[PBEsol on HSE06 geometries] baddeleyite-type HfO₂, (Sc_Hf + La_Hf) complex, charge -1, spin 1/2, about C1 symmetry, nucleus: Hf with 7 O at 2.05 to 2.22 Å, 3.05 Å from the atom with the most spin (remark: this charge is never the stable one; the isotropic part lacks core polarization): ¹⁷⁷Hf Fermi contact hyperfine interaction = -7.63 MHz, axial part (A∥ − A_iso)/2 of the ¹⁷⁷Hf hyperfine tensor = -0.32 MHz